Computed values

formula & case & functional & remark & C_Q (e²qQ/h) of ¹¹⁵In [MHz] \\
\hline
amorphous InGaZnO4 (cooled at 270 K/ps) & In atom (bonded to 6 O at 2.08 to 2.53 Å), defect-free, quenched sample 2 & HSE06 on r²SCAN geometries & such values missed their lab check, which had only other elements; a learned potential made the glass & -241 \\